Simulation summary

At the PBEsol on HSE06 geometries level, F on O's site next to interstitial F in InGaZnO4 (P2/m) (Ga and Zn ordered in rows, charge +1, spin 1/2, on the O site with 2 Ga and 2 Zn at a mean 1.99 Å, about C1 symmetry, nucleus: In with 6 O at 2.16 to 2.23 Å, 5.15 Å from the atom with the most spin) shows an e²Qq/h of ¹¹⁵In of 182 MHz and an integrated spin magnetization in the atom's Voronoi volume of -0.001 electrons. At the PBEsol on HSE06 geometries level, the point defect Va_{O} in bixbyite indium(III) oxide (Ia-3) (charge +1, spin 1/2, about C1 symmetry, nucleus: In with 6 O at 2.12 to 2.23 Å, 6.75 Å from the atom with the most spin) (remark: probably depends on the cell's size) shows an e²Qq/h of ¹¹⁵In of -107 MHz and an integrated spin magnetization in the atom's Voronoi volume of 0.007 electrons.